DFT results

At the r2SCAN level, Al1 Cu1 Ni6 in C2/m shows a density of states within about 0.4 eV of the Fermi energy of 0.879 states/eV per atom, a near-E$_{F}$ spin polarization of -60.14 % and a maximum local spin moment of 0.658 μ_B.

According to N12, Ca2Co3O8 in C2/m has a magnetic moment of 0.23 μB per atom.

According to HSE06, the (110) surface of Ti4Nb3 in I4/mmm (9.2 Å film) (remark: doubtful: it includes the strain energy of another functional's geometry) has a specific surface energy of 1.99 J/m^2.

At the r2SCAN level, the (100) facet of Ba1 O2 Zn1 in Pna2$_{1}$ (d$_{slab}$ = 12.6 Å) shows a specific surface energy of 0.54 J/m^2.

At the HSE06 level, Al substituting for Ge (next to 1 Si and 3 Sn) in Sn7Ge2Si5 in R3m (1 in 6) shows a substitution energy of 0.45 eV.

At the PBEsol level, a sulfur atom occupying a fluorine lattice site in scheelite-type LiBiF$_{4}$ (substitution level 1/16) shows a calculated largest gap near E$_{F}$ of 3.211 eV and a calculated E$_{LUMO}$ − E$_{HOMO}$ of 0.353 eV.

According to LDA, a neutral vanadium-on-molybdenum antisite defect (next to 6 S) in Mo3 S6 Se2 V1 in Cm (24-site supercell, all Δμ = 0 relative to the elemental phases) (remark: doubtful: it includes the strain energy of another functional's geometry) has a defect formation enthalpy ΔH$_{f}$ of 0.00 eV.

At the PBEsol level, a mercury atom occupying a gold lattice site in Au1 Pt6 Rh1 in P4/mmm (substitution level 1/4) shows a substitution energy of -0.05 eV.

At the r2SCAN+SOC level, the (100) surface of V5Au in Cmmm (4.4 Å film) shows a calculated bandgap energy of 0.00 eV.

According to PBEsol, Cu1 Mg3 Si2 Y3 in P-62m has a minimum optical phonon frequency ω$_{min}$ at the Γ point (imaginary modes negative) of 116.5 cm⁻¹.

According to HSE06, a neutral phosphorus-on-aluminum antisite defect (site 3 of 6) in Al3 As1 P2 in Pm (48-site supercell, all Δμ = 0 relative to the elemental phases) (remark: doubtful: it includes the strain energy of another functional's geometry) has a defect formation enthalpy ΔH$_{f}$ of 3.57 eV.

At the HSE06 level, Ba2Sb3AsP2 in P1 shows a calculated bandgap energy of 0.51 eV.

At the LDA level, the (010) facet of Ag1 Bi2 Cl1 S3 in P2$_{1}$/m (d$_{slab}$ = 7.9 Å) shows a conduction band minimum below the vacuum level of 4.43 eV.

At the r2SCAN level, a manganese atom occupying an iridium lattice site (site 1 of 2) in Ir1 Ta1 in Pmma (substitution level 1/12) shows a lattice parameter a of 13.70 Å, a lattice parameter b of 2.885 Å, a lattice parameter c of 4.794 Å, an average distance from the dopant site to its 12 nearest neighbors of 2.817 Å and a relative variation of the volume per atom of -0.440 %.

According to EAM (force field), Mo4 Ta5 W1 in P4/mmm has a minimum optical phonon frequency ω$_{min}$ at the Γ point (imaginary modes negative) of 51.15 cm⁻¹.

At the LDA level, a neutral La-on-Ag antisite in LaAg3Zn2 in P6/mmm (36-atom cell, from the pure elements) (remark: doubtful: it includes the strain energy of another functional's geometry) shows a defect formation enthalpy ΔH$_{f}$ of 0.41 eV.

According to AM05, the (010) surface of Rb3LaCl6 in C2/m (12.0 Å film) has a valence band maximum below the vacuum level of 6.63 eV.

At the SevenNet-l3i5 (machine-learned potential) level, the (010) facet of Sc2 Te3 in C2/c (d$_{slab}$ = 6.1 Å) shows a specific surface energy of 0.32 J/m^2.

According to r2SCAN+rVV10, the (101) facet of Pb2 Se1 Te1 in P4/nmm (d$_{slab}$ = 8.4 Å) has a conduction band minimum below the vacuum level of 3.81 eV.

At the PET-OMat-S (machine-learned potential) level, the (110) facet of Ir1 Yb1 in Pm-3m (d$_{slab}$ = 6.9 Å) shows a specific surface energy of 1.42 J/m^2.

According to r2SCAN+D3(BJ)+SOC, the (001) facet of In2 La1 Pd1 in Cmcm (d$_{slab}$ = 7.5 Å) has a density of states within about 0.2 eV of the Fermi energy of 0.763 states/eV per atom.

At the PET-OMAD-S (machine-learned potential) level, a neutral aluminum-on-arsenic antisite defect (site 2 of 3) in Al5 As3 In1 N3 in Cm (36-site supercell, all Δμ = 0 relative to the elemental phases) shows a defect formation enthalpy ΔH$_{f}$ of 1.89 eV.

At the vdW-DF3-opt1 level, B2 Ba2 N6 Pb3 Sr1 in I4mm shows a formation energy per atom of -0.52 eV atom⁻¹.

According to r2SCAN, Nb2 Ta3 Te4 in Cm (remark: doubtful: it relaxed to a cell whose proportions differ from the given one's by over 8%) has a formation energy per atom of -0.30 eV atom⁻¹.

According to r2SCAN, a gallium atom occupying an indium lattice site (site 1 of 3) in Co1 In6 in P4/mmm (substitution level 1/24) has a density of states within about 0.4 eV of the Fermi energy of 0.570 states/eV per atom.

At the ωB97X level, a neutral selenium-site vacancy in Cd1 S3 Se3 Zn5 in R3 (simulation box of 24 atoms) shows a calculated largest gap near E$_{F}$ of 6.692 eV and a calculated E$_{LUMO}$ − E$_{HOMO}$ of 6.692 eV.

At the N12 level, the (10-10) facet of Br2 I1 K1 in R-3m (d$_{slab}$ = 9.1 Å) shows a valence band maximum below the vacuum level of 5.74 eV.

At the PBEsol level, AgCuF6 in R-3 shows a maximum local spin moment of 0.595 μ_B.

At the SCAN+rVV10 level, a neutral phosphorus-on-tantalum antisite defect in As2 Nb5 P4 Ta1 in P1 (48-site supercell, all Δμ = 0 relative to the elemental phases) (remark: doubtful: it includes the strain energy of another functional's geometry) shows a defect formation enthalpy ΔH$_{f}$ of 4.33 eV.

At the HSE06 level, Ag1 Cu1 S2 Si1 Te2 Zn1 in C2 shows an average volume per atom of 23.8 Å³/atom.

At the PBEsol level, In2GaAsSb2 in F222 shows an average volume per atom of 24.0 Å³/atom.

At the r2SCAN level, a tellurium atom occupying a selenium lattice site (site 4 of 4) in Ge3 Se8 Sn1 in C2 (substitution level 1/24) shows a lattice parameter a of 8.554 Å, a lattice parameter b of 9.735 Å, a lattice parameter c of 8.575 Å, an average distance from the dopant site to its 2 nearest neighbors of 2.650 Å and a relative variation of the volume per atom of 1.363 %.